Q: What does HSE06 give for Hg4Cd2S3Se3 in Cm, monoclinic?
A: The reflectance at 589 nm is 23.77 %, the refractive index at 589 nm is 2.824, the extinction coefficient at 589 nm is 0.444, the refractive index at 193 nm is 2.429 and the extinction coefficient at 193 nm is 1.753.

Task: estimate the LDA+U result for a substitutional manganese impurity at the copper site in Cu2AgPS4 in I-42m, tetragonal (1 in every 8 substituted).
Answer: net spin moment of the cell 4.073 μB and largest spin moment on one atom 4.028 μB

Task: estimate the HSE06+D3 result for a two-dimensional (2D) nanosheet of ZrSSe in P2/m, monoclinic (3L).
Answer: ionization potential 6.45 eV

Task: estimate the LDA result for B substituting for Ge in ZrGeO4 in I41/a (1 in 8).
Answer: net spin moment of the cell 1 μB and largest spin moment on one atom 0.215 μB